First-principles data

## hydrogen impurity at the CSL Σ5 (210)[001] symmetric tilt boundary in fcc iridium, Γ = 1/0.83 atoms/nm²
RPBE results
remark: the same calculation in r2SCAN missed its lab check
E_seg at the most stable segregation site, relative to an interstitial site in bulk Ir (negative if bound): -0.82 eV